Compound & Space group & Case & Theory & Result \\
\hline
Bi5AgBa8 & I-4, no. 82 & (1 0 0) slab, a half-occupied layer of AgBi termination above 2 Ba, from the bulk band edges & r²SCAN+rVV10 & ionization potential 3.48 eV \\
ordered In0.25Al0.75P & P-43m, no. 215 & P vacancy (VP) & DD-RSH-CAM & zero phonon line (hole capture at charge 0) 1.78 eV; relaxation energy (hole capture at charge 0) 0.42 eV; mean phonon energy (hole capture at charge 0) 28 meV; lower bound on the Huang Rhys factor (hole capture at charge 0) 15.0; classical barrier to nonradiative capture (hole capture at charge 0) 1.11 eV; emission peak if radiative (hole capture at charge 0) 1.36 eV \\
tetragonal CoSe & P4/nmm & (001) surface, ending in Se over 2 Co & r²SCAN+rVV10 & work function 4.78 eV \\
HfRu2Si & Fm-3m, no. 225 & (1 1 0) slab, HfRu2Si termination above HfRu2Si & r²SCAN & work function 4.18 eV \\